Simulation summary

Within DFT-HSE06, HfCe₂O₅ in C2/c, #15 is found to have a calculated Eg (direct) of 2.49 eV and a calculated band-gap energy (incl. SOC) of 2.43 eV.

Within DFT-HSE06, TiInCuS₄ in P4₁22, #91 is found to have a calculated Eg (direct) of 0.96 eV.

Within DFT-HSE06, Al₃Mn₃O₈ in C2/m, #12 is found to have a calculated Eg (direct) of 3.01 eV, a crystallographic density Dx of 4.39 g/cm³ and an energy relative to competing phases of 12 meV per atom.

Cd₂TeS in P3m1, #156 was studied in r2SCAN+rVV10, where its calculated Eg (direct) equals 0.44 eV.

Within DFT-HSE06, CrCoMgO₄ in P4₁22, #91 is found to have a calculated Eg (direct) of 3.88 eV.

Within DFT-HSE06, SnMoO4F2 in P21/m is found to have a calculated Eg (direct) of 4.48 eV and a calculated band-gap energy (incl. SOC) of 4.32 eV.

Within DFT-HSE06, CuLiTe in F4̄3m, #216 is found to have a calculated Eg (direct) of 2.25 eV.

Experiment gives LiInSe2 (Pna21) a band gap of 2.85 eV and a band gap of 2.86 eV. LiInSe2 in P-4m2 was studied in DFT-HSE06, where its calculated Eg (direct) equals 2.20 eV and its calculated band-gap energy (incl. SOC) equals 2.06 eV.

Bi2Mg5NiO9 in Aem2 was studied in PBE0, where its calculated Eg (direct) equals 3.19 eV, its crystallographic density Dx equals 6.27 g/cm³ and its energy relative to competing phases equals 57 meV per atom.

SrLi₄Cs₂Ge₁₆Si₈P₂₄ in P4/m, #83 was studied in DFT-HSE06, where its calculated Eg (direct) equals 2.06 eV.

Within DFT-HSE06, Al₂AgPSeS in Cmc2₁, #36 is found to have a calculated Eg (direct) of 2.36 eV, a calculated band-gap energy (incl. SOC) of 2.30 eV, a crystallographic density Dx of 3.80 g/cm³ and an energy relative to competing phases of 33 meV per atom.

Ga₂Mg₃P₄ in R3̄m, #166 was studied in DFT-HSE06, where its calculated Eg (direct) equals 0.93 eV and its calculated band-gap energy (incl. SOC) equals 0.34 eV.

MgIn10Se8S8 in R-3m was studied in DFT-r2SCAN, where its calculated Eg (direct) equals 0.60 eV.

Within DFT-HSE06, half-Heusler NiZrGe in F4̄3m, #216 is found to have a calculated Eg (direct) of 1.42 eV and a calculated band-gap energy (incl. SOC) of 0.83 eV.

Ni₃Th₃Sb₄ in I4̄3d, #220 was studied in DFT-HSE06, where its calculated Eg (direct) equals 1.18 eV and its calculated band-gap energy (incl. SOC) equals 0.91 eV.

Within DFT-HSE06, ZrSm₂PbO₇ in P2/c, #13 (remark: 4f levels left out) is found to have a calculated Eg (direct) of 3.45 eV.